* FeScO3 (R32): r²SCAN calculated smallest direct gap 2.096 eV
* BaPbSn$_2$O$_6$ (Pmm2, orthorhombic): PBE+U volume 14.9 Å³ per atom